When ZrTi2Pd3GeSi2 [Cm] is calculated with SevenNet-l3i5 (machine-learned potential), the shear sound speed (polycrystalline) is 2.301 km s⁻¹ and the Debye temperature from elastic constants is 295.7 K.
We ran MACE-MPA-0 (machine-learned potential) on Co2 Ni2 Ta1 Zr7 [Cmm2] and found that its shear sound speed (polycrystalline) is 2.076 km s⁻¹ and its Debye temperature from elastic constants is 265.8 K.
We ran PET-OMat-S (machine-learned potential) on Hf3ZrTi4Pd4 [I4mm] and found that its shear sound speed (polycrystalline) is 2.276 km s⁻¹ and its Debye temperature from elastic constants is 290.2 K.
When Mo1 Ni8 V1 [P4/m] is calculated with MACE-MPA-0 (machine-learned potential), the shear sound speed (polycrystalline) is 3.150 km s⁻¹ and the Debye temperature from elastic constants is 465.2 K.
When Co1 Fe8 Mn4 Ni1 [C2] is calculated with MEAM (force field), the shear sound speed (polycrystalline) is 2.510 km s⁻¹ and the Debye temperature from elastic constants is 369.4 K.
When Nb4CoIr3Pb4 [P-43m] is calculated with GGA-PBEsol, the shear sound speed (polycrystalline) is 2.132 km s⁻¹ and the Debye temperature from elastic constants is 263.6 K.
When Ga1 Ni1 O3 [R-3] is calculated with GGA-PBEsol, the shear sound speed (polycrystalline) is 2.958 km s⁻¹ and the Debye temperature from elastic constants is 472.8 K.
When Cu2 In2 S4 Se1 Zn1 [Cm] is calculated with GGA-PBEsol, the shear sound speed (polycrystalline) is 2.327 km s⁻¹ and the Debye temperature from elastic constants is 281.4 K.
We ran GGA-PBEsol on Cu2 Mn1 Rh5 [I4/mmm] and found that its shear sound speed (polycrystalline) is 3.263 km s⁻¹ and its Debye temperature from elastic constants is 462.8 K.
When Ga3 Ge3 La2 Pt2 [C2] is calculated with SevenNet-l3i5 (machine-learned potential), the shear sound speed (polycrystalline) is 1.445 km s⁻¹ and the Debye temperature from elastic constants is 177.6 K.
We ran PET-MAD-S 1.6 (machine-learned potential) on Al1 Ga3 In4 Zr8 [I4/mmm] and found that its shear sound speed (polycrystalline) is 2.498 km s⁻¹ and its Debye temperature from elastic constants is 303.9 K.
When Co4 Ge1 Ni2 Ru2 Si3 [Pm] is calculated with PET-OMat-S (machine-learned potential), the shear sound speed (polycrystalline) is 3.129 km s⁻¹ and the Debye temperature from elastic constants is 459.7 K.